Simulation summary

formula & space group & case & method & remark & result \\
\hline
(O$_{2}$)_i in low-density a-InGaZnO$_{4}$ (ρ = 5.53 g cm⁻³) & - & at a void-edge site hosting molecular O$_{2}$ (S = 1) at q = 0, neither O coordinated to a metal & HISS & a learned potential made the glass; not checked against measurements, and a related check on crystals missed; one site in one model; includes a lasting rearrangement of the glass & transition level below conduction band (0/-2) 0.37 eV; transition level below conduction band (0/-1) 0.40 eV; transition level below conduction band (-1/-2) 0.35 eV \\
reaction MoCp(CO)2(NO)* → Mo(CO)2(NO)* + (Cp)* on Mo(321) precovered with 1.8 (Cp) per nm² & - & 1.67 nm² of surface per periodic cell & harmonic transition-state theory on rev-vdW-DF2 & this method missed its lab check on clean surfaces' barriers; the barrier may be far too high, as the path may not begin at the reactant's lowest pose; may be too fast, as any rise to the separated fragments isn't counted & log10 of the reaction probability per collision from the gas (300 °C, if the layer doesn't block it) 0.0 \\
interstitial H near the Si(111)/SiO$_{2}$ interface & - & within amorphous SiO$_{2}$, 5.3 Å off interface 2, attached to 1 O in charge state q = +1, to 1 Si in charge state q = -1 & r2SCAN & one site in one model; a metastable level in HSE06; the same calculation in HSE06 missed its lab check & transition level above valence band of Si (0/-1) 0.40 eV \\
transition structure for forming SiH$_{2}$Cl and SiCl$_{4}$ from SiH$_{2}$Cl$_{2}$ and SiCl$_{3}$ by gas-phase abstraction & - & reaction path with 2S+1 = 2 & ωB97X-D3(BJ) & - & magnitude of the imaginary frequency 442 cm-1; Si-Si distance (additional bond between the two reactants) 4.67 Å; Si-Si Mayer bond order (additional bond between the two reactants) 0.14; total Hirshfeld charge on the first reactant's atoms -0.01 e; net spin population on the first reactant's atoms 0.58 \\
Br⁻ production by DEA to gas-phase RuCl2Br2 with RuCl2Br as the neutral fragment & - & - & r²SCAN-D4//ωB97X-D3(BJ) & not checked against measurements & thermochemical threshold energy at 0 K -1.18 eV \\
β-Si3N4(0001) with 6.0 NH2 and 6.0 NH per nm² & - & surface Si atom (bonded to 3 N, and to O of the adsorbate; 1.4 Å below the adsorbate-free surface's top heavy atom) beside reacted atomic O (turned into H2NO (with NH2 from the slab, on Si)), coverage 0.67 per nm² & r²SCAN ΔSCF on r²SCAN+rVV10 geometries & its lab check passed, but had no case like this; other products may be lower & core-level Si 2p3/2 binding energy (from the vacuum level of the adsorbate-free surface, calibrated to one measured line) 105.06 eV; core-level Si 2p3/2 binding-energy shift (relative to the substrate's own line) 0.39 eV; initial-state part of the Si 2p3/2 shift (relative to the substrate's own line) 0.14 eV; final-state (screening) part of the Si 2p3/2 shift (relative to the substrate's own line) 0.25 eV \\
wurtzite polymorph of Al$_{0.67}$Sc$_{0.33}$N with 2.08 vacancies per 100 cation sites charge-balanced by 2.08 vacancies per 100 N sites & - & fully relaxed, single Al$_{31}$Sc$_{16}$N$_{47}$ SQS & HSE06 & the same calculation in r2SCAN+rVV10 missed its lab check & electromechanical coupling kt² 24.0 % \\
second transition structure along the aqueous reaction pathway for water-induced Si–O scission in SiO$_{2}$ modeled as a Si(OSiH$_{3}$)$_{3}$-OSiH$_{3}$ cluster & - & 3 further explicit waters, in pure water, associative path; at this point: H transfer & B3LYP-D4/C-PCM & - & Si-O distance (bond to the leaving group) 1.755 Å; magnitude of the imaginary frequency 253 cm-1 \\
gaseous ReO2Br & - & name: bromodioxorhenium & ωB97M-V//ωB97X-D3(BJ) & - & electronic energy of the triplet relative to the singlet 0.33 eV \\
otherwise hydrogen-covered silicon (110) surface & - & reaction SiH3Cl(g) → SiH2Cl* + H* (dissociative adsorption) at two top atoms that surface each other across a trough (bare Si and bare Si), cell cross-section 1.25 nm² parallel to the surface & r²SCAN+rVV10 & - & length of the new Si-Si bond in the product 2.36 Å; length of the new H-Si bond in the product 1.49 Å \\
Ce-doped Pbcn HfO$_{2}$ (12.5 cat.% Ce) & - & fully relaxed, single Hf$_{28}$Ce$_{4}$O$_{64}$ SQS & HSE06 on r²SCAN+rVV10 geometries & not checked against measurements & calculated band gap (counting any defect levels) 4.00 eV \\
B2 LuMg & Pm$\bar{3}$m, no. 221 & cell and coordinates from the r²SCAN meta-GGA & HSE06 + Boltzmann transport with a constant mean free path & the same calculation in r2SCAN missed its lab check; the mean Hall coefficient's sign depends on the scattering that is assumed & apparent carrier density from the size of the mean Hall coefficient at 295 K 53.4 ×10²² cm⁻³; Hall mobility at 295 K per nm of mean free path 0.102 cm²/(V s) \\
α-AlF3 & R-3c & interstitial Cu & DD-RSH-CAM & a lower state may be missing; less sure for a partly filled d or f shell; the host's gap may be too wide; this method missed its lab check & transition level above valence band (+2/+1) 7.09 eV; transition level below conduction band (+2/+1) 8.43 eV; transition level above valence band (+1/0) 12.83 eV; transition level below conduction band (+1/0) 2.68 eV; transition level above valence band (0/-1) 13.33 eV; transition level below conduction band (0/-1) 2.19 eV \\
NiAs-type CuSn & P6$_{3}$/mmc, no. 194 & cell and coordinates from the r²SCAN meta-GGA & r2SCAN & - & product ρλ of resistivity and mean free path (constant mean free path, along a) 8.75 ×10⁻¹⁶ Ω m²; product ρλ of resistivity and mean free path (constant mean free path, along c) 10.2 ×10⁻¹⁶ Ω m²; product ρλ of resistivity and mean free path (constant mean free path, from the conductivity's mean over directions) 9.19 ×10⁻¹⁶ Ω m² \\
W (110), bare & - & reaction Hf(NMe2)4 → C8H23HfN4* + H* (by C-H scission; Hf(NMe2)4 = tetrakis(dimethylamido)hafnium) at a full inhibitor layer of chlorotrimethylsilane (bound by SiMe3Cl → SiC3H9* + Cl*; 2.0 per nm²), less one molecule per cell,, in-plane cell area 1.48 nm², pressure of the gas 10 Pa & transition-state theory on optB88-vdW//r²SCAN+rVV10 & not checked against measurements; an unconfirmed saddle; the inhibitors move aside, over an unknown barrier; with estimated vibrations & Arrhenius activation energy of the reaction from the adsorbed state (250 °C) 0.47 eV; log10 of the rate constant of the reaction from the adsorbed state in s⁻¹ (250 °C) 8.6; log10 of the reverse rate constant in s⁻¹ (250 °C) 7.2; log10 of the reaction probability per collision (250 °C) 0.0 \\
the transition state of the gas-phase oxidative addition PtCl2(CO) + CH4 → PtH(CH3)Cl2(CO) & - & singlet path & ωB97X-D3(BJ) & - & C-H distance (breaking bond) 1.81 Å; C-H Mayer bond order (breaking bond) 0.20; Pt-C distance (forming bond) 2.07 Å; Pt-C Mayer bond order (forming bond) 0.75; Pt-H distance (forming bond) 1.53 Å; Pt-H Mayer bond order (forming bond) 0.80 \\